{"formula": "Ca2Ni3GaGe4", "sg": "P-4m2, no. 115", "case": "neutral Ni-site vacancy (V_Ni) (5-fold site), calculated in a cell of 30 atoms", "xc": "DFT-PBEsol", "density of states within about 0.4 eV of the Fermi energy [states/eV per atom]": 0.451}